First-principles data

[PBEsol ΔSCF on r2SCAN+rVV10 geometries] α-cristobalite SiO2(101) with 4.9 single silanols per nm², C atom (in C4H10AlO4; bonded to 3 H and C; one of 2 alike) of the adsorbed product of the step O-AlMe(OiPr)* + O3 → O-Al(OiPr)(OOOMe)* (earlier: AlMe2(OiPr) monomer binds at O-H and loses Me as CH4), coverage 0.61 per nm² (remark: its lab check passed, but had no case like this; the product may have lower forms): binding energy E_b of the carbon 1s level with respect to the vacuum level of the surface without adsorbates (calibrated to one measured line) = 290.03 eV
[CCSD(T)//ωB97X-D3(BJ)] gas-phase reaction WF6 + cyclo[OSiH2OSiH2] → W(OSiH2OSiH2F)F5, second reactant: a molecular model of a siloxane ring of two Si; surface modeled: silica (remark: not checked against measurements): Δ_rH(298 K) = -186.6 kJ/mol
[HISS] H_O (one H on an O site) in amorphous Ga2O3 (remark: a learned potential made the glass; not checked against measurements; leaves out levels buried in the valence band): standard deviation over sites of the occupied Kohn-Sham defect level, charge -1 = 0.60 eV
[r2SCAN] a-In-Ga-O (In:Ga = 3:1) containing an O_i defect, relative to (1/2)O2 with E_F at the CB minimum, site whose relaxed q = 0 state is a peroxy group, bonds in Å: first O to Ga 1.95 and In 2.22, second O to Ga 1.93 and In 2.33 (remark: a learned potential made the glass; not checked against measurements, and a related check on crystals missed; one site in one model): formation energy of the defect in the 0 charge state = 0.97 eV, formation energy of the defect in the -2 charge state = 0.13 eV
[optB88-vdW//rev-vdW-DF2] reaction Co(Cp)* → Co(cyclo[CCHCHCHCH])* + H* on Si-terminated CoSi2(111) (remark: this method puts whole depositions too far uphill): ΔE_rxn (species adsorbed separately) = 0.54 eV
[ωB97M-V//ωB97X-D3(BJ)] reaction Hf(OH)4⁺(g) → Hf(OH)3⁺(g) + OH(g) (remark: not checked against measurements): D(0 K) = 1.58 eV
[HSE06] Si₂O≡Si• defect at the SiO2/Si0.75Ge0.25(001) interface, Si0.75Ge0.25 pseudomorphic to Si, 0.7 Å into the Si0.75Ge0.25 from interface 2, total charge +1, reaction: among the atoms of Si-H + H on an anion, a step that breaks O-H and forms H-H (remark: one path at one site in one model; a more direct path may be much lower; the H2 is bound to the site; this method missed its lab check): E_TS relative to isolated DB⁰ + H2(g) + h⁺ at the Si0.75Ge0.25 VBM = 0.20 eV
[RPBE//rev-vdW-DF2] atomic O adsorbed on Ru(0001) precovered with 5.9 CO per nm², 1.02 nm² cell (remark: the same calculation in rev-vdW-DF2 missed its lab check on clean surfaces): formation energy referenced to gas-phase H2O and H2 = 0.03 eV, ΔΔE_ads vs. clean surface (positive = weaker binding) = 0.21 eV